First-principles data

Zr2Be17 (R-3m, no. 166)
functional: RPBE
remark: +2.38 eV and +2.20 eV on other faces
difference in energy of adsorption (H minus S) at the GGA-RPBE level: 1.79 eV